With DFT-PBEsol, we obtain for NbSr₂O₄ in I4/mmm a bulk modulus of 140 GPa. Calculations on CdZnSi₂As₄ in I-4 with PBEsol+D3 yield a bulk modulus of 80 GPa.